Within r²SCAN, Zn₄RhNi₁₅ (space group P4/mmm) is found to have a states at the Fermi level of 0.69 per eV per atom.
AuAgTe₂ (space group P4/mmm) was studied in r²SCAN, where its states at the Fermi level equals 0.49 per eV per atom.
In₃Au₅Ba₂ (space group P4̄m2) was studied in r²SCAN, where its states at the Fermi level equals 0.34 per eV per atom.
TiIrGa5 (space group P4/mmm) was studied in r²SCAN, where its states at the Fermi level equals 0.39 per eV per atom.
Within r²SCAN, ScHfGe2 (space group Amm2) is found to have a states at the Fermi level of 0.34 per eV per atom.
Pt₆NiMo (space group C2/m) was studied in r²SCAN, where its states at the Fermi level equals 0.81 per eV per atom.
Within r²SCAN, AlAuCa₂ (space group Amm2) is found to have a states at the Fermi level of 0.75 per eV per atom.
Within r²SCAN, PbNiY (space group Pnma) is found to have a states at the Fermi level of 0.49 per eV per atom.
Within r²SCAN, BaSr2Sn6 (space group P6/mmm) is found to have a states at the Fermi level of 0.42 per eV per atom.
Pt₉Ni₂Mg (space group P4/mmm) was studied in r²SCAN, where its states at the Fermi level equals 1.04 per eV per atom.
Within r²SCAN, SnFe₈Zr₃ (space group R3m) is found to have a states at the Fermi level of 0.37 per eV per atom.
Within r²SCAN, In₂CoSc₃Y₃ (space group P6̄2m) is found to have a states at the Fermi level of 0.66 per eV per atom.
Within r²SCAN, Pt₂ErSi₂ (space group I4/mmm) is found to have a states at the Fermi level of 0.52 per eV per atom.
Within r²SCAN, Pt₃NiLa₂Si₄ (space group P4̄m2) is found to have a states at the Fermi level of 0.54 per eV per atom.
CuZr₆Se₂ (space group P6̄2m) was studied in r²SCAN, where its states at the Fermi level equals 0.46 per eV per atom.
Within r²SCAN, Al₃Ta₂ (space group C2/m) is found to have a states at the Fermi level of 0.39 per eV per atom.
Within r²SCAN, Ni₆VGe (space group P4/mmm) is found to have a states at the Fermi level of 0.65 per eV per atom.
Ag₆Y₂La (space group P6/mmm) was studied in r²SCAN, where its states at the Fermi level equals 0.75 per eV per atom.
RuFeTaGe (space group F4̄3m) was studied in r²SCAN, where its states at the Fermi level equals 0.30 per eV per atom.
Within r²SCAN, PdNi₃TiZrHfAs₄ (space group Pm) is found to have a states at the Fermi level of 0.19 per eV per atom.
Within r²SCAN, Li4ZrNbTe2O12 (space group P1) is found to have a states at the Fermi level of 0.12 per eV per atom.
Within r²SCAN, MoGdC₂ (space group Pnma) is found to have a states at the Fermi level of 0.32 per eV per atom.
Rh₃NiCa₂Sb₄ (space group P4̄m2) was studied in r²SCAN, where its states at the Fermi level equals 0.55 per eV per atom.
PtZr₆O (space group P1̄) was studied in r²SCAN, where its states at the Fermi level equals 0.90 per eV per atom.